Compound; Space group; Case; Method; Result
hexagonal Cr2SbTe; P-6m2; under biaxial strain of +2.4% in the (0001) plane, other dimensions fixed; r²SCAN; "density of states within about 0.2 eV of the Fermi energy 0.314 states/eV per atom; ⟨v_F⟩ 4.614 10⁵ m/s; degree of spin polarisation around E_F 91.67 %; largest local spin magnetic moment μ_spin 3.709 Bohr magnetons; energy difference ΔE with respect to the unstrained lattice 12.58 meV atom⁻¹; average in-plane normal stress (+ tensile, − compressive) 3.563 GPa"
trigonal V4WCN4; P3m1; in the Nb4WCN4 lattice; GGA-PBE; density of states within about 0.2 eV of the Fermi energy 0.350 states/eV per atom